hexagonal Sc2MoB6 in P6/mmm, #191 by DFT-LDA -> atomic volume 8.9 Å³/atom
tetragonal ZrRhAl2 in P4/mmm, #123 by r2SCAN meta-GGA -> basal-plane resistivity scaling figure of merit (ρ_0λ) 9.944 10⁻¹⁶ Ω m², (ρλ)_c 19.40 10⁻¹⁶ Ω m²
orthorhombic Co3NiCu2In2 in Fmmm, #69 by r2SCAN meta-GGA -> formation enthalpy 0.14 eV/atom
monoclinic In3Ga3Sb2As4 in Cm, #8 by r²SCAN+D3(BJ)-ATM -> formation enthalpy -0.29 eV/atom
rhombohedral YScSe2 in R-3m, #166 by r2SCAN meta-GGA -> basal-plane resistivity scaling figure of merit (ρ_0λ) 11.16 10⁻¹⁶ Ω m², (ρλ)_c 11.00 10⁻¹⁶ Ω m²
monoclinic Cd6Se4TeS in Cm, #8 by DFT-LDA (remark: doubtful: it includes the strain energy of another functional's geometry) -> formation enthalpy -0.50 eV/atom
monoclinic In3AsSeS in C2, #5 by r²SCAN-L -> atomic volume 23.6 Å³/atom
hexagonal FeB in P-6m2, #187 by r2SCAN meta-GGA -> lattice parameter a 2.632 angstrom, c 2.674 angstrom, D_calc 6.902 g/cm^3, ⟨d_NN⟩ 2.024 angstrom, shortest Fe nearest-neighbour distance 2.024 angstrom, longest Fe–neighbour distance in the first coordination sphere 2.024 angstrom; vs measured: FeB (Pnma): density = 6.75 g/cm³